First-principles data

At the r²SCAN+rVV10 level, wurtzite Zn0.67Mg0.33O:Ga with 8.33% cation-site substitution and 4.17% of cation sites vacant for charge compensation (cell and ions relaxed to zero stress, single Zn26Mg16Ga4O48 SQS cell) shows a mean in-plane Born effective charge of Zn (plane normal to c) of 2.00 e, an average Born effective charge of Zn along the c axis of 2.05 e, a mean in-plane Born effective charge of Mg (plane normal to c) of 1.90 e, an average Born effective charge of Mg along the c axis of 1.99 e, a mean in-plane Born effective charge of Ga (plane normal to c) of 2.76 e and an average Born effective charge of Ga along the c axis of 2.80 e.
At the r²SCAN+rVV10 level, wurtzite ZnO with Na on 8.33% of the cation sites and B on 8.33% of the cation sites (stress-free, one quasi-random Zn40Na4B4O48 cell) shows a mean in-plane Born effective charge of Zn (plane normal to c) of 2.05 e, an average Born effective charge of Zn along the c axis of 2.11 e, a mean in-plane Born effective charge of Na (plane normal to c) of 1.01 e, an average Born effective charge of Na along the c axis of 1.05 e, a mean in-plane Born effective charge of B (plane normal to c) of 2.17 e and an average Born effective charge of B along the c axis of 2.60 e.